Relaxed structures from a DFT study of Ge on As's site at the As core of the 30° Shockley partial in GaAs (F-43m)

They can include metastable forms and reference structures, such as a clean host or a free molecule. Learned potentials proposed many of the starting structures, and made any amorphous part.

The defect in the dipole's cell (As287Ga288Ge, charge -2, net moment 1 μB), relaxed in r2SCAN:
576
Lattice="21.4436 -19.6645 0.9696 20.3312 19.6645 -0.8532 0 0 16.0337" pbc="T T T"
As 12.493 9.407 -0.364
Ga 28.727 10.233 -0.285
As 17.194 6.131 -0.188
As 24.152 6.124 -0.153
Ga 19.513 6.941 -0.154
Ga 26.458 6.941 -0.205
As 19.489 9.395 -0.164
As 26.429 9.39 -0.207
Ga 14.827 10.215 -0.235
Ga 21.805 10.21 -0.157
As 14.853 12.676 -0.207
Ga 24.216 3.672 -0.1
As 21.808 12.663 -0.12
Ga 17.185 13.487 -0.131
Ga 24.12 13.484 -0.145
As 24.145 15.935 -0.069
Ga 15.204 0.401 0.036
As 17.247 15.943 -0.044
Ga 19.578 16.776 -0.015
As 12.965 -0.451 0.112
Ga 26.858 -2.857 0.235
Ga 12.969 -2.911 0.277
As 31.641 -3.583 0.394
Ga 10.74 -6.297 0.462
Ga 31.622 -6.065 0.493
As 10.749 -3.902 0.48
As 8.398 -7.005 0.602
Ga 6.115 -2.886 0.741
Ga 33.999 -2.806 0.861
As 6.147 -0.42 0.901
Ga 3.912 0.43 0.969
As 41.201 -0.424 1.107
Ga 38.921 0.412 1.165
As 4.223 2.879 1.212
As 34.16 -0.364 1.28
Ga 6.594 3.672 1.292
As 6.639 6.139 1.375
Ga 34.489 3.747 1.508
As 34.528 6.187 1.538
Ga 8.984 6.929 1.553
Ga 11.327 10.255 1.614
As 11.44 2.814 1.675
As 32.189 2.996 1.675
As 13.695 6.139 1.716
Ga 29.909 7.001 1.673
As 29.894 9.436 1.696
Ge 9.589 -0.619 1.821
Ga 13.739 3.679 1.789
Ga 27.677 3.682 1.85
As 27.622 6.136 1.791
Ga 16.018 6.95 1.802
As 16.003 9.407 1.782
As 22.96 9.388 1.844
Ga 18.327 10.216 1.838
Ga 25.27 10.203 1.806
As 25.263 12.648 1.839
As 18.434 2.856 1.904
As 25.381 2.857 1.909
Ga 20.741 3.67 1.916
As 20.679 6.123 1.859
Ga 22.99 6.937 1.852
As 18.341 12.672 1.875
Ga 20.662 13.49 1.896
As 23.219 -0.419 2.047
As 30.04 -0.406 1.954
Ga 11.736 0.376 2.047
Ga 25.518 0.404 2.008
As 20.709 15.944 1.979
Ga 23.029 16.777 1.962
As 16.3 -0.418 2.088
Ga 18.584 0.405 2.055
As 18.726 -16.788 2.211
Ga 21.041 -15.959 2.181
As 21.043 -3.685 2.188
Ga 16.405 -2.871 2.207
Ga 23.353 -2.87 2.19
As 21.107 -13.502 2.254
Ga 16.5 -12.668 2.313
Ga 23.43 -12.685 2.266
As 16.504 -10.219 2.335
As 23.451 -10.227 2.291
Ga 18.812 -9.405 2.291
Ga 25.776 -9.413 2.336
As 18.79 -6.953 2.273
As 25.767 -6.955 2.307
Ga 14.159 -6.156 2.343
Ga 21.1 -6.138 2.256
As 14.118 -3.707 2.29
As 28.05 -3.677 2.283
Ga 30.371 -2.819 2.319
Ga 28.092 -6.134 2.377
Ga 9.559 -2.963 2.414
Ga 32.168 0.656 2.377
As 30.448 -10.256 2.481
Ga 11.884 -9.446 2.461
As 11.872 -7.015 2.482
As 32.792 -6.932 2.533
Ga 7.234 -6.196 2.623
As 7.26 -3.769 2.682
Ga 35.134 -6.149 2.756
As 35.188 -3.691 2.844
Ga 7.571 0.383 2.789
Ga 37.545 -2.89 2.94
As 2.816 -0.422 2.974
Ga 0.541 0.418 3.036
As 37.783 -0.437 3.153
Ga 35.503 0.366 3.248
As 7.787 2.828 3.29
As 35.615 2.855 3.462
Ga 10.163 3.587 3.593
As 10.164 6.078 3.587
Ga 33.381 6.994 3.563
As 12.495 9.41 3.646
Ga 31.083 3.851 3.69
As 31.051 6.264 3.681
Ga 12.491 6.933 3.693
Ga 28.739 10.233 3.722
As 14.934 2.853 3.834
As 28.84 2.864 3.842
As 17.192 6.129 3.822
Ga 26.464 6.953 3.801
As 19.491 9.396 3.844
As 26.434 9.401 3.8
Ga 14.826 10.223 3.775
As 14.847 12.686 3.806
As 21.915 2.854 3.931
Ga 17.249 3.672 3.888
Ga 24.216 3.673 3.907
As 24.159 6.126 3.854
Ga 19.511 6.941 3.856
Ga 21.809 10.214 3.852
As 21.819 12.669 3.887
Ga 17.181 13.49 3.883
Ga 24.135 13.494 3.86
As 24.184 15.949 3.933
Ga 22.056 0.402 4.041
Ga 28.911 0.383 3.979
As 17.235 15.946 3.977
Ga 19.567 16.776 3.999
As 12.812 -0.434 4.122
As 19.764 -0.416 4.062
As 26.627 -0.42 4.056
Ga 15.097 0.403 4.066
As 22.183 -16.784 4.177
Ga 17.578 -15.964 4.234
Ga 24.52 -15.959 4.191
As 17.574 -3.688 4.214
As 24.53 -3.691 4.219
Ga 19.873 -2.868 4.182
As 17.641 -13.505 4.3
As 24.587 -13.5 4.272
Ga 19.952 -12.684 4.267
Ga 26.924 -12.69 4.338
As 19.967 -10.227 4.293
Ga 22.284 -9.411 4.292
As 15.326 -6.961 4.338
As 22.266 -6.956 4.271
Ga 17.628 -6.139 4.277
Ga 24.586 -6.144 4.295
Ga 12.936 -2.884 4.282
Ga 26.847 -2.864 4.252
As 13.05 -10.239 4.441
As 26.952 -10.225 4.353
Ga 15.349 -9.406 4.35
As 29.298 -6.932 4.407
As 31.657 -3.582 4.399
Ga 29.286 -9.408 4.459
Ga 10.693 -6.158 4.477
Ga 31.628 -6.065 4.499
As 10.652 -3.713 4.467
As 8.393 -6.992 4.608
Ga 6.176 -2.887 4.721
As 6.371 -0.422 4.817
Ga 34.038 -2.845 4.855
Ga 4.074 0.411 4.94
Ga 32.252 0.652 4.86
As 41.153 -0.423 5.137
Ga 38.867 0.413 5.207
As 4.25 2.873 5.211
As 34.373 -0.431 5.277
Ga 6.607 3.677 5.28
As 6.647 6.142 5.378
Ga 34.51 3.753 5.486
As 34.537 6.192 5.545
As 32.227 2.976 5.639
Ga 8.991 6.925 5.557
Ga 11.327 10.256 5.623
As 11.395 2.798 5.682
As 13.681 6.119 5.727
Ga 29.904 7.013 5.712
As 29.892 9.446 5.718
Ga 13.719 3.651 5.801
Ga 27.669 3.687 5.828
As 27.618 6.142 5.8
Ga 16.008 6.939 5.809
As 15.999 9.398 5.788
Ga 18.325 10.211 5.845
Ga 25.273 10.208 5.816
As 30.24 -0.35 5.947
As 18.436 2.857 5.912
As 25.374 2.857 5.918
Ga 20.743 3.671 5.925
As 20.682 6.125 5.867
Ga 22.993 6.939 5.858
As 22.963 9.391 5.852
As 18.345 12.667 5.88
As 25.266 12.655 5.852
Ga 20.667 13.49 5.9
Ga 18.588 0.405 6.045
Ga 25.48 0.404 6.046
As 20.723 15.945 5.979
Ga 23.045 16.783 5.957
As 16.304 -0.418 6.067
As 23.192 -0.422 6.073
Ga 11.607 0.367 6.106
As 18.716 -16.787 6.223
Ga 21.036 -15.959 6.192
As 21.038 -3.686 6.202
Ga 16.399 -2.87 6.205
Ga 23.347 -2.872 6.203
As 21.105 -13.502 6.264
Ga 16.506 -12.664 6.319
Ga 23.428 -12.681 6.276
As 16.505 -10.216 6.347
As 23.453 -10.223 6.299
Ga 18.813 -9.403 6.302
Ga 25.78 -9.408 6.346
As 18.787 -6.952 6.286
As 25.776 -6.948 6.314
Ga 14.156 -6.149 6.343
Ga 21.098 -6.139 6.268
As 14.109 -3.701 6.281
As 28.074 -3.658 6.287
Ga 30.399 -2.783 6.318
Ga 11.88 -9.435 6.449
As 11.865 -7.001 6.448
Ga 28.104 -6.12 6.383
As 30.451 -10.258 6.489
As 32.789 -6.931 6.545
Ga 9.544 -2.973 6.55
Ga 7.239 -6.188 6.636
As 7.242 -3.754 6.713
Ga 35.129 -6.147 6.777
As 35.174 -3.687 6.879
As 2.872 -0.416 6.927
Ga 7.406 0.395 6.92
Ga 37.527 -2.878 6.96
As 9.583 -0.605 7.012
Ga 0.588 0.417 7.004
As 37.702 -0.419 7.204
Ga 35.409 0.444 7.335
As 7.766 2.833 7.298
As 35.6 2.901 7.481
Ga 10.154 3.576 7.618
As 10.157 6.069 7.599
Ga 33.374 6.995 7.568
Ga 31.084 3.732 7.676
As 31.071 6.183 7.679
Ga 12.485 6.927 7.702
As 12.493 9.405 7.654
Ga 28.727 10.242 7.733
As 14.936 2.845 7.843
As 28.812 2.887 7.839
As 17.192 6.13 7.829
Ga 26.458 6.945 7.812
As 26.43 9.395 7.81
Ga 14.827 10.214 7.782
As 14.855 12.676 7.811
Ga 28.998 0.443 7.911
As 21.912 2.853 7.942
Ga 17.245 3.674 7.893
Ga 24.215 3.674 7.918
As 24.152 6.126 7.865
Ga 19.511 6.941 7.864
As 19.49 9.396 7.853
Ga 21.807 10.213 7.86
As 21.813 12.667 7.897
Ga 17.187 13.487 7.886
Ga 24.127 13.492 7.87
As 24.161 15.944 7.946
As 26.699 -0.408 8.031
As 17.252 15.943 7.972
Ga 19.585 16.776 8.001
As 12.894 -0.435 8.109
As 19.728 -0.416 8.08
Ga 15.155 0.393 8.064
Ga 22.025 0.4 8.061
As 22.195 -16.785 8.178
Ga 17.58 -15.959 8.248
Ga 24.531 -15.962 8.19
As 17.557 -3.684 8.223
As 24.54 -3.684 8.224
Ga 19.86 -2.868 8.192
As 17.641 -13.501 8.31
As 24.592 -13.502 8.274
Ga 19.953 -12.683 8.277
Ga 26.928 -12.696 8.344
As 19.971 -10.227 8.301
Ga 22.287 -9.41 8.3
As 15.312 -6.956 8.348
As 22.273 -6.954 8.277
Ga 17.616 -6.136 8.287
Ga 24.592 -6.139 8.302
Ga 12.951 -2.889 8.289
Ga 26.859 -2.857 8.252
As 13.032 -10.224 8.448
As 26.952 -10.229 8.362
Ga 15.338 -9.405 8.359
As 29.294 -6.935 8.417
As 31.642 -3.584 8.411
Ga 29.286 -9.411 8.467
Ga 10.73 -6.249 8.489
Ga 31.622 -6.066 8.51
As 10.716 -3.844 8.493
As 8.397 -6.992 8.618
Ga 6.135 -2.871 8.748
Ga 33.998 -2.807 8.878
As 6.217 -0.406 8.916
Ga 3.961 0.419 8.983
As 41.215 -0.424 9.12
Ga 38.931 0.411 9.179
As 4.228 2.875 9.227
As 34.159 -0.365 9.296
Ga 6.596 3.666 9.296
As 6.641 6.134 9.391
Ga 34.49 3.746 9.523
As 34.53 6.186 9.552
Ga 8.987 6.921 9.568
Ga 11.327 10.252 9.631
As 11.411 2.791 9.697
As 32.189 2.996 9.691
As 13.683 6.122 9.734
Ga 29.909 7.004 9.689
As 29.893 9.441 9.712
Ga 13.722 3.657 9.806
As 27.623 6.138 9.807
Ga 16.009 6.939 9.818
As 15.999 9.399 9.799
Ga 25.272 10.209 9.823
As 9.506 -0.611 9.943
As 18.427 2.855 9.921
As 25.382 2.858 9.925
Ga 20.738 3.669 9.933
Ga 27.678 3.683 9.866
As 20.678 6.123 9.876
Ga 22.989 6.939 9.869
As 22.962 9.391 9.861
Ga 18.324 10.212 9.854
As 18.341 12.669 9.892
As 25.266 12.656 9.858
Ga 20.663 13.49 9.912
As 30.041 -0.407 9.97
Ga 25.519 0.405 10.024
As 20.715 15.944 9.996
Ga 23.036 16.779 9.977
As 16.265 -0.416 10.116
As 23.222 -0.419 10.062
Ga 11.692 0.357 10.093
Ga 18.56 0.404 10.076
As 18.73 -16.789 10.227
Ga 21.046 -15.961 10.196
As 21.043 -3.686 10.203
Ga 16.393 -2.868 10.226
Ga 23.353 -2.87 10.206
As 21.109 -13.504 10.27
Ga 16.501 -12.668 10.328
Ga 23.432 -12.687 10.281
As 16.504 -10.219 10.349
As 23.452 -10.229 10.307
Ga 18.813 -9.405 10.306
As 18.79 -6.953 10.287
As 25.768 -6.956 10.323
Ga 21.101 -6.138 10.272
As 14.101 -3.694 10.305
As 28.051 -3.678 10.299
Ga 30.371 -2.82 10.336
Ga 25.777 -9.414 10.353
Ga 14.151 -6.145 10.361
Ga 28.093 -6.134 10.394
Ga 32.167 0.656 10.392
As 30.449 -10.262 10.498
Ga 11.878 -9.43 10.478
As 11.86 -6.992 10.505
Ga 9.552 -2.96 10.48
As 32.792 -6.934 10.551
Ga 7.239 -6.187 10.642
As 7.252 -3.753 10.707
Ga 35.134 -6.15 10.773
As 35.189 -3.692 10.86
Ga 7.525 0.389 10.917
Ga 37.546 -2.891 10.955
As 2.836 -0.421 10.986
Ga 0.555 0.416 11.049
As 37.784 -0.437 11.164
Ga 35.504 0.366 11.262
As 7.782 2.832 11.311
As 35.616 2.854 11.477
Ga 10.16 3.577 11.626
As 10.161 6.069 11.609
Ga 33.381 6.991 11.574
Ga 31.083 3.85 11.706
As 31.051 6.264 11.696
Ga 12.487 6.925 11.712
As 12.493 9.404 11.664
Ga 28.739 10.232 11.739
As 17.186 6.122 11.839
Ga 26.464 6.953 11.818
As 26.434 9.402 11.817
Ga 14.824 10.218 11.791
As 14.846 12.683 11.822
As 14.921 2.845 11.854
As 21.915 2.854 11.947
As 28.841 2.863 11.858
Ga 17.241 3.665 11.905
Ga 24.216 3.673 11.923
As 24.159 6.126 11.87
Ga 19.506 6.937 11.873
As 19.488 9.392 11.861
Ga 21.806 10.211 11.869
As 21.816 12.667 11.905
Ga 17.179 13.488 11.899
Ga 24.132 13.49 11.88
Ga 28.912 0.383 11.995
As 17.234 15.944 11.992
As 24.176 15.945 11.956
Ga 19.565 16.776 12.014
As 19.765 -0.418 12.07
As 26.628 -0.42 12.071
Ga 15.053 0.395 12.101
Ga 22.057 0.402 12.053
As 22.187 -16.785 12.193
Ga 17.579 -15.965 12.249
Ga 24.523 -15.96 12.206
As 17.573 -3.69 12.225
As 24.531 -3.691 12.234
Ga 19.872 -2.869 12.196
As 12.743 -0.436 12.197
As 17.642 -13.506 12.315
As 24.588 -13.501 12.288
Ga 19.953 -12.685 12.282
As 19.968 -10.228 12.308
Ga 22.284 -9.412 12.307
As 15.327 -6.961 12.349
As 22.267 -6.957 12.286
Ga 17.629 -6.14 12.291
Ga 24.586 -6.144 12.311
Ga 12.932 -2.883 12.312
Ga 26.847 -2.865 12.268
Ga 26.925 -12.693 12.354
As 13.052 -10.242 12.448
As 26.952 -10.227 12.37
Ga 15.35 -9.407 12.364
As 29.297 -6.934 12.424
As 31.657 -3.582 12.415
Ga 29.286 -9.41 12.475
Ga 10.686 -6.149 12.512
Ga 31.628 -6.066 12.516
As 10.644 -3.694 12.533
As 8.39 -6.991 12.628
Ga 6.166 -2.9 12.757
Ga 34.038 -2.845 12.871
As 6.333 -0.437 12.902
Ga 32.253 0.652 12.876
Ga 4.044 0.413 12.983
As 41.15 -0.423 13.144
Ga 38.865 0.413 13.218
As 4.243 2.874 13.232
As 34.374 -0.431 13.292
Ga 6.602 3.674 13.307
As 6.644 6.14 13.396
Ga 34.511 3.752 13.501
As 34.537 6.19 13.558
Ga 8.988 6.926 13.575
Ga 11.326 10.255 13.639
As 11.378 2.774 13.722
As 32.227 2.976 13.655
As 13.673 6.107 13.746
Ga 29.904 7.009 13.728
As 29.892 9.441 13.733
Ga 13.71 3.637 13.824
Ga 27.669 3.686 13.844
As 27.617 6.14 13.816
Ga 16.002 6.931 13.827
As 15.995 9.392 13.805
Ga 25.272 10.205 13.833
As 18.437 2.856 13.926
As 25.374 2.857 13.934
Ga 20.745 3.67 13.94
As 20.681 6.124 13.883
Ga 22.992 6.938 13.874
As 22.962 9.389 13.868
Ga 18.322 10.206 13.862
As 18.341 12.663 13.897
As 25.263 12.651 13.871
Ga 20.662 13.486 13.917
As 30.241 -0.349 13.964
As 20.713 15.941 13.996
Ga 23.032 16.779 13.978
As 16.316 -0.424 14.069
As 23.195 -0.422 14.085
Ga 18.598 0.405 14.052
Ga 25.482 0.403 14.06
As 18.715 -16.787 14.239
Ga 21.035 -15.959 14.208
As 21.04 -3.688 14.216
Ga 16.406 -2.876 14.222
Ga 23.348 -2.872 14.217
As 21.104 -13.501 14.279
Ga 16.506 -12.666 14.334
Ga 23.427 -12.681 14.291
As 23.452 -10.223 14.315
Ga 18.814 -9.404 14.317
As 18.789 -6.953 14.3
As 25.776 -6.948 14.331
Ga 21.099 -6.14 14.283
As 14.119 -3.71 14.297
As 28.074 -3.658 14.304
Ga 30.399 -2.783 14.334
Ga 11.587 0.352 14.257
As 16.506 -10.218 14.36
Ga 25.779 -9.409 14.361
Ga 14.163 -6.158 14.358
Ga 28.104 -6.12 14.399
As 30.45 -10.259 14.506
Ga 11.884 -9.452 14.458
As 11.876 -7.022 14.455
As 32.788 -6.931 14.561
Ga 9.537 -2.983 14.641
Ga 7.237 -6.199 14.659
As 7.234 -3.765 14.746
Ga 35.128 -6.147 14.792
As 35.173 -3.688 14.895
Ga 37.525 -2.878 14.975
As 2.834 -0.419 14.952
Ga 0.56 0.419 15.021
Ga 7.36 0.4 14.988
As 37.701 -0.418 15.218
As 9.524 -0.616 15.287
As 7.76 2.836 15.326
Ga 35.408 0.444 15.351
As 35.598 2.902 15.498
As 10.154 6.077 15.618
Ga 33.376 6.988 15.584
Ga 10.155 3.589 15.652
Ga 31.084 3.73 15.692
As 31.071 6.18 15.695
Ga 12.485 6.93 15.721
Ga 28.997 0.442 15.928
As 14.945 2.848 15.861
As 28.812 2.886 15.856
Ga 17.253 3.677 15.909
As 26.698 -0.409 16.048
As 21.913 2.852 15.958
As 19.737 -0.417 16.089
Ga 22.031 0.399 16.073
As 22.188 -16.784 16.196
Ga 24.524 -15.959 16.211
As 17.565 -3.689 16.238
As 24.539 -3.684 16.24
Ga 19.866 -2.869 16.207
Ga 17.579 -15.958 16.265
As 17.64 -13.501 16.327
As 24.588 -13.5 16.292
Ga 19.952 -12.683 16.293
As 19.97 -10.226 16.317
Ga 22.287 -9.409 16.317
As 22.272 -6.954 16.294
Ga 17.621 -6.14 16.303
Ga 24.592 -6.139 16.318
Ga 26.925 -12.694 16.362
As 26.951 -10.228 16.378
Ga 15.341 -9.412 16.374
As 15.318 -6.963 16.362
As 29.293 -6.933 16.433
As 13.036 -10.234 16.461
Ga 29.284 -9.409 16.483
